First-principles data

r2SCAN+rVV10 predicts that a C atom (in C2H2; bonded to H and C, and to O of the surface) of reacted C2H2 (inserted into a surface Si-O bond) on amorphous SiO2 with 4.1 OH per nm² (coverage 0.69 per nm²) (remark: one small patch, and a learned potential made the glass; the surface is metastable, as it has a lower form; other products may be lower) has a C-H bond distance of 1.09 Å, a d(C–C) of 1.34 Å, an adsorbate–surface C–O bond length of 1.36 Å and a height h above the top non-H atom of the adsorbate-free slab of -1.0 Å.

r2SCAN+rVV10 gives a C atom (in C4H12NSi; bonded to 3 H and C; one of 2 alike) of reacted SiH3(NEt2) (split into C4H12NSi (on Co and Si) and H (on Co and Si)) on bare CoSi2(111), ending in a Si-Co-Si trilayer (coverage 0.91 per nm²) (remark: other products may be lower) a C-H bond distance of 1.09 Å, a d(C–C) of 1.51 Å and a height h above the top non-H atom of the adsorbate-free slab of 3.1 Å.

r2SCAN+rVV10 gives a C atom (bonded to H and 2 N) of intact adsorbed imidazole on Si(100)-(2×1), with one Cl on each dimer atom (coverage 0.85 per nm²) (remark: a bond of the surface opens) a C-H bond distance of 1.08 Å, a C-N bond distance of 1.33 Å and a height h above the top non-H atom of the adsorbate-free slab of 0.1 Å.

r2SCAN+rVV10 predicts that a C atom (in C4H10AlO; bonded to H, O and 2 C) of reacted AlMe2(OiPr) (split into C4H10AlO (on Al and O) and CH3 (on Al)) on bare alpha-Al<sub>2</sub>O<sub>3</sub> (0001) (θ = 0.73 nm⁻²) (remark: other products may be lower) has a C-H bond distance of 1.10 Å, a C-O bond distance of 1.45 Å, a d(C–C) of 1.52 Å and a height h above the top non-H atom of the adsorbate-free slab of 3.1 Å.

r2SCAN+rVV10 predicts that a C atom (bonded to 2 H, C and Al; one of 3 alike) of intact adsorbed AlEt3 on 0.25 ML O(fcc)/Ir(111)-(2×2) (θ = 0.98 nm⁻²) (remark: at best metastable, as a reacted form is lower) has a C-H bond distance of 1.10 Å, a d(C–C) of 1.51 Å, a C-Al bond distance of 2.00 Å and a height h above the top non-H atom of the adsorbate-free slab of 2.4 Å.

r2SCAN+rVV10 predicts that a C atom (bonded to H and 2 C; one of 5 alike) of intact adsorbed aniline on clean (-111) face of HfO<sub>2</sub> in the monoclinic phase (θ = 0.76 nm⁻²) has a C-H bond distance of 1.08 Å, a length of the shortest carbon–carbon bond of 1.39 Å, a longest C-C bond distance of 1.40 Å and a height h above the top non-H atom of the adsorbate-free slab of 1.7 Å.

r2SCAN+rVV10 gives a C atom (in C6H6, which has no bond to the surface; bonded to H and 2 C; one of 6 alike) of reacted Mo(C6H6)2 (split into C6H6Mo (on O and Ru) and C6H6 (with no bond to the surface)) on (2×2)-O_hcp/Ru(0001) at θ_O = 0.25 (θ = 0.99 nm⁻²) (remark: other products may be lower) a C-H bond distance of 1.08 Å, a d(C–C) of 1.39 Å and a height h above the top non-H atom of the adsorbate-free slab of 2.6 Å.

r2SCAN+rVV10 gives a C atom (in C11H13Hf; bonded to H, 2 C and Hf; one of 10 alike) of reacted HfCp2Me2 (split into C11H13Hf (on O) and CH3 (on Mo)) on half-monolayer (2×1) phase of O in triply coordinated sites on Mo(110) (θ = 0.89 nm⁻²) (remark: other products may be lower) a C-H bond distance of 1.08 Å, a length of the shortest carbon–carbon bond of 1.40 Å, a longest C-C bond distance of 1.42 Å, a C-Hf bond distance of 2.56 Å and a height h above the top non-H atom of the adsorbate-free slab of 2.6 Å.